When the gas-phase ligand exchange MoH2(EtCp)2 + SiH3N(CH3)2 → MoH(N(CH3)2)(EtCp)2 + SiH4 is calculated with ωB97X-D3(BJ), the r_Mo–N (new bond in product 1) is 2.07 Å, the first-product Mayer bond order for the newly created Mo–N bond is 0.80, the q_Mo (Hirshfeld, product 1) is 0.47 e, the length of the newly formed Si–H bond in the second product is 1.48 Å, the Si-H Mayer BO (bond formed, product 2) is 0.96 and the Hirshfeld charge of the silicon atom in the second product is 0.29 e. We ran ωB97X-D3(BJ) on the gas-phase reaction Mo(N(CH3)2)4 + cyclo[NHSiH2NHSiH2] → Mo(NHSiH2NHSiH2N(CH3)2)(N(CH3)2)3 (second reactant: a molecular model of a silazane ring of two Si; surface modeled: silicon nitride) and found that its bond length r(Mo–N) (reactant 1, reacting bond) is 1.93 Å, its Mo–N Mayer bond order in the first reactant (reacting bond) is 0.96 and its Hirshfeld charge q_Mo in reactant 1 is 0.64 e. We ran ωB97X-D3(BJ) on the gas-phase protolysis MoHCp(CO)3 + N2H4 → MoH(NH2NH)(CO)3 + CpH and found that its r_Mo–N (new bond in product 1) is 1.97 Å, its first-product Mayer bond order for the newly created Mo–N bond is 1.06, its q_Mo (Hirshfeld, product 1) is 0.37 e, its length of the newly formed H–C bond in the second product is 1.11 Å and its H-C Mayer BO (bond formed, product 2) is 0.92.